C29H33BNO2P (P1)
functional: r2SCAN+rVV10
elastic stiffness C11: 13.7 GPa
elastic stiffness C12: 8.6 GPa
elastic stiffness C13: 11.5 GPa
elastic stiffness C22: 15.7 GPa
elastic stiffness C23: 7.4 GPa
elastic stiffness C33: 15.5 GPa

SrN<sub>2</sub> (I4/mmm)
functional: r2SCAN
CIE 1976 lightness: 76
a* value: 10
b* value: -4
CIE 1976 a,b chroma: 11

Sr<sub>4</sub>IrSn<sub>8</sub> (Pmm2)
functional: r2SCAN
bulk resistivity times mean free path along the axis where the product is largest: 160 ×10⁻¹⁶ Ω m²

Tl<sub>2</sub>BiFeO<sub>6</sub> (C2/c)
functional: r2SCAN+U
number of electrons in occupied 6p states per Bi atom: 1.4
band center ε_6p − E<sub>VBM</sub> of occupied Bi states: -3.48 eV
number of electrons in occupied 3d states per Fe atom: 5.6
band center ε_3d − E<sub>VBM</sub> of occupied Fe states: -5.84 eV
number of electrons in occupied 2p states per O atom: 5.0
band center ε_2p − E<sub>VBM</sub> of occupied O states: -2.47 eV

Ca<sub>2</sub>Pt<sub>3</sub>Ga<sub>4</sub>Sn (P-4m2)
functional: r2SCAN
ΔH<sub>f</sub>: -0.80 eV atom⁻¹

Zr4Nb2C3P3 (C2/c)
functional: r2SCAN
N(E<sub>F</sub>): 0.28 per eV per atom

BaCoN (Pnma)
functional: r2SCAN
calculated minimum vertical gap between the valence and conduction bands: 0.26 eV

KGaSb<sub>4</sub> (Pnma)
functional: r2SCAN+rVV10 shifted to the HSE06 gap
n<sub>∞</sub>: 3.53
high-frequency relative permittivity: 12.5
real part of the complex refractive index at 589 nm: 4.46
long-wavelength Δn: 0.356
589 nm birefringence: 0.813
direct absorption onset at α = 1 μm⁻¹: 0.90 eV